Calculated properties

compound & symmetry & functional & maximum dynamically screened moment of a d shell in the paramagnetic state [μ_B] & highest instantaneous on-site magnetic moment of the d electrons [μ_B] & mass enhancement m*/m \\
\hline
V$_{2}$Cr$_{3}$Ru & No. 166 & PBEsol+DMFT & 0.507 & 1.975 & 1.394 \\